Calculated properties

Formula; System; Functional; Remark; Average static electronic dipole polarizability [Å^3]
gaseous Co(CO)2(NO)(py); name: dicarbonyl(nitrosyl)(pyridine)cobalt; ωB97M-V without VV10//ωB97X-D3(BJ); "not checked against measurements; spin-contaminated"; 21.0
gaseous Sc(NH2)(OEt)2; name: amidodiethoxoscandium; ωB97M-V without VV10//ωB97X-D3(BJ); not checked against measurements; 15.8
gaseous Mg(tBu)2; name: bis(tert-butyl)magnesium; ωB97M-V without VV10//ωB97X-D3(BJ); not checked against measurements; 20.4
gaseous NbCl5(thf); name: pentachloro(tetrahydrofuran)niobium; ωB97M-V without VV10//ωB97X-D3(BJ); not checked against measurements; 25.5
gaseous MgCp2(NH3); name: amminebis(cyclopentadienyl)magnesium; ωB97M-V without VV10//ωB97X-D3(BJ); not checked against measurements; 20.2
gaseous NbF4(NHtBu); name: (tert-butylamido)tetrafluoroniobium; ωB97M-V without VV10//ωB97X-D3(BJ); not checked against measurements; 14.9